We ran rVV10 on a sheet of MnS2O6F2 (space group P-3) (3 layers) and found that its magnetization M is 0.45 μB per atom. When the (100) facet of Ta₂CuO₆ (space group #2) (d_slab = 10.9 Å) is calculated with HSEsol (remark: not the ground state), the magnetization M is 0.11 μB per atom. We ran DFT-r2SCAN on Co₂CaB₂N (space group #139) and found that its magnetization M is 0.16 μB per atom. When the (100) facet of OsCuSr₂O₆ (space group #87) (d_slab = 5.3 Å) is calculated with r²SCAN+D3(BJ)-ATM, the magnetization M is 0.10 μB per atom. When the (110) surface of FeNiCu2 (space group P4mm) (7.1 Å film) is calculated with rMS-RPBEl, the magnetization M is 0.92 μB per atom. When the (110) surface of Rb2RhCo2S4 (space group Fmmm) (7.4 Å film) is calculated with DFT-PBEsol, the magnetization M is 0.35 μB per atom. When Pd₂Co₃Fe₅ (space group #123) is calculated with DFT-PBEsol, the magnetization M is 2.00 μB per atom. We ran vdW-DF-C09 on the (10-10) facet of PdMnS₂ (space group #166) (d_slab = 3.6 Å) and found that its magnetization M is 0.52 μB per atom. When the (010) facet of Ga₂MnO₄ (space group #12) (d_slab = 6.0 Å) is calculated with r²SCAN+rVV10 (remark: not the ground state), the magnetization M is 0.71 μB per atom. We ran DFT-PBEsol on the (100) facet of UOS (space group #129) (d_slab = 3.7 Å) and found that its magnetization M is 0.67 μB per atom. We ran DFT-HSE06 on SnBe₃Ru₈Cr₄ (space group #221) and found that its magnetization M is 0.17 μB per atom. We ran r²SCAN+D3(BJ) on NiFe₂Te₂ (space group #72) and found that its magnetization M is 1.42 μB per atom. We ran DFT-HSE06 on the (100) facet of Co₈Rh (space group #139) (d_slab = 11.2 Å) and found that its magnetization M is 1.81 μB per atom. We ran DFT-PBEsol on a (100) surface slab of NiYb₂BaO₅ (~7 Å thick, outermost Ni replaced by Co) (remark: doubtful) and found that its magnetization M is 0.28 μB per atom. We ran r²SCAN+rVV10 on the (101) facet of Ga₄Cr₂Sc (space group #139) (d_slab = 7.8 Å) (remark: doubtful: the cells may be in different spin or electronic states, so their differences needn't come from the stated change) and found that its magnetization M is 0.91 μB per atom. When Np2NSb (space group R-3m) is calculated with DFT-HSE06, the magnetization M is 2.13 μB per atom.